barium zirconium ruthenium oxide Ba₃ZrRu₂O₉ in No. 194, Cr_Ru defect, 1 in 4
functional: MS0
remark: doubtful: it includes the strain energy of another functional's geometry
substitutional energy: -3.02 eV